At the HSE06 level, Ga₂Al₂N₃Sb in R3m, #160 (remark: doubtful: it includes the strain energy of another functional's geometry) shows a formation energy of -0.6 eV per atom.
At the rVV10 level, CTe2 in Pbcn (-2.4% biaxial strain in the (001) plane) shows a ΔE vs. the undeformed cell of 2.330 meV per atom and an avg. in-plane stress (+ = tension) of -0.477 GPa.
At the PBEsol level, ordered In₀.₂Sc₀.₈N in I4/m, #87 (remark: without LO-TO splitting) shows a highest optical phonon frequency at Γ of 549 cm^-1.
According to HSE06, a two-dimensional structure of ordered SnSe₀.₇₅Te₀.₂₅ (on the lattice of Ge4Se3Te) (remark: doubtful: the cells may differ in a second way, such as a distortion that only some of them made, so their differences needn't come from the stated change) has an electron band mass of 0.43 m_e.
According to r2SCAN+SOC, Pt₅AlGe in P4/mmm, #123 has a volume of 16 Å^3/atom.
At the PET-OMat-S (machine-learned potential) level, Pd₃Ge in Fm-3m, #225 shows a formation energy of -0.3 eV per atom.
According to r²SCAN, In₆N₃PAs₂ in P3m1, #156 (P3m1 order with 0% unlike pairs) has a volume of 21 Å^3/atom.
According to RPA@r2SCAN, InSe in I4/mmm, #139 (remark: doubtful: it includes the strain energy of another functional's geometry) has a formation energy of -0.6 eV per atom. When InSe (phase not stated) is measured, the formation enthalpy is -28 kcal/mol (298 K).